crystal	symmetry	method	remark	bulk modulus [GPa]
LaZnSi	P63/mmc, hexagonal	r²SCAN	-	81
Rb2NaNbO4	I-42m, tetragonal	GGA-PBEsol	-	33
Y3Sc5O4	C2, monoclinic	GGA-PBEsol	-	104
SrSb2SnO6	R3	r²SCAN	doubtful	61
SrAl2Se4	P4/nbm, tetragonal	MACE-MPA-0+D3(BJ) (machine-learned potential)	-	39
Ca2La4CoNi3	Cm, monoclinic	MACE-MPA-0 (machine-learned potential)	-	37
B5N4As	Imm2, orthorhombic	PET-OMat-S (machine-learned potential)	-	281
SnCdSeTe	P4mm, tetragonal	GGA-PBEsol	-	46
TaTe4	P4/mcc	GGA-PBEsol	-	40
Zr8TaW	P-1, triclinic	r²SCAN	-	98
Ca2IrCuN2	Pmmm, orthorhombic	HSE	-	112
Au2SbTe	Amm2, orthorhombic	MACE-MPA-0 (machine-learned potential)	-	35
Bi2ScAlO6	R3, rhombohedral	MACE-MPA-0 (machine-learned potential)	-	94
CoGaGe	F-43m	DFT-LDA	-	154
Nb6RhNi	Pm-3, cubic	MACE-MPA-0 (machine-learned potential)	-	196
CaZrPt2Al	I-4m2, tetragonal	PET-OMAD-S (machine-learned potential)	-	109